DFT results

We ran r²SCAN on cubic Sc3HfAs4 (Pm-3m) and found that its ρ is 6.31 g/cm3, its formation energy ΔE_cp relative to the most competing phases is 7 meV atom⁻¹, its crystal binding energy relative to isolated atoms is 5.24 eV atom⁻¹ and its density of states at the Fermi level is 0.22 per eV per atom.
We ran r2SCAN+rVV10 on rhombohedral CsYS2 (R-3m) and found that its ρ is 4.14 g/cm3, its formation energy ΔE_cp relative to the most competing phases is -109 meV atom⁻¹ and its crystal binding energy relative to isolated atoms is 5.00 eV atom⁻¹.
When rhombohedral USc6C6 (R-3) is calculated with r²SCAN, the ρ is 5.04 g/cm3, the formation energy ΔE_cp relative to the most competing phases is 27 meV atom⁻¹ and the crystal binding energy relative to isolated atoms is 6.38 eV atom⁻¹.
We ran r2SCAN+rVV10 on tetragonal CsK4Zr8W52Bi8 (P4/mmm) and found that its ρ is 12.08 g/cm3, its formation energy ΔE_cp relative to the most competing phases is 105 meV atom⁻¹, its crystal binding energy relative to isolated atoms is 7.02 eV atom⁻¹ and its density of states at the Fermi level is 0.38 per eV per atom.
When TiAuAl (P63/mmc) is calculated with r²SCAN, the ρ is 9.19 g/cm3, the formation energy ΔE_cp relative to the most competing phases is -33 meV atom⁻¹, the crystal binding energy relative to isolated atoms is 4.46 eV atom⁻¹ and the density of states at the Fermi level is 0.57 per eV per atom.
We ran r2SCAN+rVV10 on ZnAlPSe (Pmn21) and found that its ρ is 3.94 g/cm3, its formation energy ΔE_cp relative to the most competing phases is 5 meV atom⁻¹ and its crystal binding energy relative to isolated atoms is 3.69 eV atom⁻¹.
We ran r²SCAN on hexagonal SrNi2In3 (P6/mmm) and found that its ρ is 7.38 g/cm3, its formation energy ΔE_cp relative to the most competing phases is 96 meV atom⁻¹, its crystal binding energy relative to isolated atoms is 3.33 eV atom⁻¹ and its density of states at the Fermi level is 0.57 per eV per atom.
When rhombohedral MgHf7C4N4 (R3m) is calculated with DFT-LDA, the ρ is 12.42 g/cm3, the formation energy ΔE_cp relative to the most competing phases is 59 meV atom⁻¹ and the density of states at the Fermi level is 0.14 per eV per atom.
When orthorhombic Ho2ScRu2Si3 (Amm2) is calculated with r²SCAN, the ρ is 7.25 g/cm3, the formation energy ΔE_cp relative to the most competing phases is 334 meV atom⁻¹ and the density of states at the Fermi level is 0.66 per eV per atom.
When KTa2Mo2Si8N16 (Amm2) is calculated with r²SCAN, the ρ is 4.84 g/cm3, the formation energy ΔE_cp relative to the most competing phases is -3 meV atom⁻¹, the crystal binding energy relative to isolated atoms is 6.08 eV atom⁻¹ and the density of states at the Fermi level is 0.12 per eV per atom.
When cubic vanadium monoxide (VO) (Pm-3m) is calculated with r²SCAN, the ρ is 5.62 g/cm3, the crystal binding energy relative to isolated atoms is 5.95 eV atom⁻¹ and the density of states at the Fermi level is 0.488 per eV per atom. Experiment gives VO (cubic, Fm-3m) a cohesive energy of 6.1555 eV per atom (0 K). Experiment gives VO (cubic, defect NaCl type, Fm-3m) a density of 5.76 g/cm³.
When hexagonal ordered Cs0.75K0.25SnP (P63mc) is calculated with r²SCAN, the ρ is 4.36 g/cm3, the formation energy ΔE_cp relative to the most competing phases is 35 meV atom⁻¹ and the crystal binding energy relative to isolated atoms is 2.88 eV atom⁻¹.
We ran r2SCAN+rVV10 on trigonal zinc tin nitride (ZnSnN2) (P31m) and found that its ρ is 6.57 g/cm3, its formation energy ΔE_cp relative to the most competing phases is 28 meV atom⁻¹ and its crystal binding energy relative to isolated atoms is 3.81 eV atom⁻¹.
We ran r²SCAN on tetragonal NaIr5Zn2Al2As (P4/nmm) and found that its ρ is 12.18 g/cm3, its formation energy ΔE_cp relative to the most competing phases is 178 meV atom⁻¹, its crystal binding energy relative to isolated atoms is 4.96 eV atom⁻¹ and its density of states at the Fermi level is 0.54 per eV per atom.
We ran r²SCAN on monoclinic Lu2MgZrS6 (C2/m) and found that its ρ is 4.82 g/cm3, its formation energy ΔE_cp relative to the most competing phases is 38 meV atom⁻¹ and its crystal binding energy relative to isolated atoms is 5.39 eV atom⁻¹.
When VGeSi (P4/nmm) is calculated with r²SCAN, the ρ is 5.79 g/cm3, the formation energy ΔE_cp relative to the most competing phases is 148 meV atom⁻¹, the crystal binding energy relative to isolated atoms is 4.63 eV atom⁻¹ and the density of states at the Fermi level is 0.45 per eV per atom.